Q: What does r2SCAN give for Co9Li3O18Y2 (space group C2/m, #12)?
A: The enthalpy of formation is -1.89 eV/atom.

Q: What does HSE06+D3 give for ClGaSe (space group P6_3mc, #186)?
A: The enthalpy of formation is -0.99 eV/atom.

Q: What does PBEsol give for H2TcTi2 (space group I4/mmm, #139)?
A: The enthalpy of formation is -0.52 eV/atom.

Q: What does r2SCAN+rVV10 give for AsCu4Na (space group Cmcm, #63)?
A: The enthalpy of formation is -0.14 eV/atom.

Q: What does r2SCAN+rVV10 give for InPd2Se3 (space group P-3m1, #164)?
A: The enthalpy of formation is -0.46 eV/atom.

Task: estimate the r2SCAN+rVV10 result for PRbSn (space group P6_3mc, #186).
Answer: enthalpy of formation -0.44 eV/atom

Q: What does r2SCAN give for MgPd6SnB (space group P42/mmc)?
A: The enthalpy of formation is -0.53 eV/atom.

Q: What does r2SCAN+U give for F4Li2Mg (space group Cmmm, #65)?
A: The enthalpy of formation is -3.39 eV/atom.

Experimentally, TlAg3S2 (phase not stated) has a formation enthalpy of -118 kJ/mol (298 K, EMF).
Task: estimate the r2SCAN result for TlAg3S2 (space group C2/m).
Answer: enthalpy of formation -0.20 eV/atom

Q: What does r2SCAN give for MoNaNbO6 (space group P1, #1)?
A: The enthalpy of formation is -2.42 eV/atom.

Task: estimate the r2SCAN result for CuAu5 (space group P-62m).
Answer: enthalpy of formation 0.01 eV/atom

Q: What does r2SCAN give for CsO4TlW (space group C2/m, #12)?
A: The enthalpy of formation is -2.06 eV/atom.

Q: What does r2SCAN+rVV10 give for O2Sc2Se9Zr4 (space group C2/m, #12)?
A: The enthalpy of formation is -1.98 eV/atom.

Task: estimate the r2SCAN+rVV10 result for Ba4Cd21Te5 (space group P321, #150).
Answer: enthalpy of formation -0.55 eV/atom

Q: What does r2SCAN+rVV10 give for AsCdSb8 (space group Cm, #8) (no spin)?
A: The enthalpy of formation is 0.03 eV/atom.

Q: What does PBEsol give for OTeTh (space group P4/nmm, #129)?
A: The enthalpy of formation is -2.67 eV/atom.

Q: What does r2SCAN give for AcBrTe (space group P2_1/c, #14)?
A: The enthalpy of formation is -2.09 eV/atom.

Task: estimate the r2SCAN+rVV10 result for H3Hg4Sc (space group P3m1, #156).
Answer: enthalpy of formation -0.21 eV/atom

Task: estimate the r2SCAN result for In2N4SnZn (space group Pc, #7).
Answer: enthalpy of formation -0.09 eV/atom

Task: estimate the r2SCAN result for CoMoNb (space group Fmmm, #69).
Answer: enthalpy of formation 0.02 eV/atom

Task: estimate the r2SCAN result for CsN4TaW (space group P6_3, #173).
Answer: enthalpy of formation -0.88 eV/atom

Q: What does r2SCAN+rVV10 give for BeAl2Po4 (space group I-4)?
A: The enthalpy of formation is -0.23 eV/atom.

Task: estimate the r2SCAN result for Ba3P3Pd2Zn (space group P-62m, #189).
Answer: enthalpy of formation -1.06 eV/atom

Q: What does r2SCAN give for LiMg2Sn2 (space group R-3m)?
A: The enthalpy of formation is -0.12 eV/atom.